{"compound": "AgxCu1−xInSe2 (x = 0.75)", "space_group": "I-42d", "system": "random substitutional alloy", "method": "r2SCAN+rVV10", "average silver–selenium nearest-neighbour (NN) separation [Å]": 2.63, "average copper–selenium nearest-neighbour (NN) separation [Å]": 2.42}
{"compound": "IrF3", "space_group": "R-3c", "system": "S_F center", "method": "r2SCAN with HSE06 band edges", "(+/0) charge transition level above the VBM [eV]": 0.74, "(+/0) charge transition level below the CBM [eV]": 2.49, "(0/−) charge transition level above the VBM [eV]": 2.53, "(0/−) charge transition level below the CBM [eV]": 0.70}
{"compound": "AlIn2Sb3", "space_group": "I-4m2", "system": "Mg_Al center, growth conditions most conducive to defect formation", "method": "r2SCAN+rVV10 with HSE06 band edges", "energy of defect formation with the Fermi level at the gap centre [eV]": 0.15}
{"compound": "Y2CoC", "space_group": "Immm", "system": "(105) surface, ending in half a plane of Y over half a plane of CoC, half a plane of Y and Y", "method": "r2SCAN+rVV10", "vertical relaxation of surface yttrium (negative towards the centre of the slab) [Å]": -0.08}
{"compound": "PbP7(011) surface", "space_group": "P21/c", "system": "terminated by P over Pb, from the bulk band edges", "method": "DFT (r2SCAN)", "conduction band minimum below the vacuum level [eV]": 3.62}
{"compound": "WOBr4", "space_group": "I4", "system": "V_Br center, host decomposition products as atomic reservoirs", "method": "r2SCAN+rVV10 with HSE06 band edges", "remark": "further charges may be stable", "energy of formation for net charge +1 with the electron chemical potential at the VBM [eV]": -0.51}
{"compound": "1:2 ordered perovskite Ta2MgBa3O9", "system": "Li_Mg center, growth conditions most conducive to defect formation", "method": "r2SCAN with HSE06 band edges", "energy of formation for net charge +2 with the electron chemical potential at the VBM [eV]": 0.03, "energy of formation for net charge 0 with the electron chemical potential at the VBM [eV]": 1.23, "energy of formation for net charge -1 with the electron chemical potential at the VBM [eV]": 1.90}
{"compound": "BaN6", "space_group": "P21/m", "system": "V_N center, 2e (0.78, 0.25, 0.58), μ_i from equilibrium with the host's decomposition phases", "method": "r2SCAN with HSE06 band edges", "remark": "From another starting structure this defect rearranged the whole cell, so a lower form exists, its energies are upper limits, and its levels may be wrong", "energy of defect formation with the Fermi level at the gap centre [eV]": -0.35}